[full matrix elements in PBEsol, on HSE06's bands] SnGeO4 in Cmmm: electron mobility μ_e (full matrix elements) = 410 cm²/Vs